Computed values

According to r2SCAN, for the best-conducting or the mean polarisation, LiMg₄Cd₂Ga intermetallic (space group #140) has a lowest plasmon energy (best-conducting or mean polarization) of 11.65 eV.

At the r2SCAN level, Re₂Os₇Pt intermetallic (space group #187) shows a bulk modulus B of 404 GPa.

According to r2SCAN+U, cesium copper oxide (Cs₄Cu₆O₅) (space group #190) has a calculated smallest direct gap of 1.84 eV and a calculated band gap in the presence of spin-orbit coupling of 1.76 eV.

At the r2SCAN level, a body-centered cubic Ag₃PO₄(110) slab shows an ionization potential of 5.29 eV.